DFT results

With r²SCAN, we obtain for ordered In0.5Sc1.5NAs (space group P3m1) (remark: without LO-TO splitting) a top zone-centre optical mode of 611 cm^-1.
With DFT-LDA, we obtain for SnPbGe2Te6 (space group P312) (remark: without LO-TO splitting) a top zone-centre optical mode of 269 cm^-1.
Calculations on ordered Cs0.5K0.5AlPb (space group P4mm) (in the unit cell of CsKIn2Pb2) with r²SCAN (remark: without LO-TO splitting) yield a top zone-centre optical mode of 229 cm^-1.
Calculations on HfPtSe3Te (space group P3m1) (-0.75% isotropic strain within the (0001) plane) with r2SCAN+D3(BJ) (remark: without LO-TO splitting) yield a top zone-centre optical mode of 224 cm^-1.
With GGA-PBEsol, we obtain for Fe3Ge (space group Pm-3m) (-2% uniaxial strain along [111]) (remark: without LO-TO splitting) a top zone-centre optical mode of 299 cm^-1.
Calculations on BaLaZr2O6 (space group P4/mmm) with MACE-MPA-0 (machine-learned potential) (remark: without LO-TO splitting) yield a top zone-centre optical mode of 604 cm^-1.
With HSE, we obtain for YVS4 (space group I4_1/a) (remark: without LO-TO splitting) a top zone-centre optical mode of 478 cm^-1.
Calculations on CdHg3Te4 (space group I-42m) (at 1 GPa) with r²SCAN (remark: without LO-TO splitting) yield a top zone-centre optical mode of 153 cm^-1.
Calculations on Pb3SnSe4 (space group R-3m) (-3% isotropic strain within the (0001) plane) with GGA-PBEsol (remark: without LO-TO splitting) yield a top zone-centre optical mode of 163 cm^-1.
With PET-OMAD-S (machine-learned potential), we obtain for ordered Mg0.5Zn0.5Te (space group I-42d) (-1% isotropic strain within the (110) plane) (remark: without LO-TO splitting) a top zone-centre optical mode of 257 cm^-1.
Calculations on MgYCu2Ga2 (space group P-3m1) with PET-OMat-S (machine-learned potential) (remark: without LO-TO splitting) yield a top zone-centre optical mode of 243 cm^-1.
Calculations on WZr2TiN4 (space group Pmm2) with GGA-PBEsol (remark: without LO-TO splitting) yield a top zone-centre optical mode of 674 cm^-1.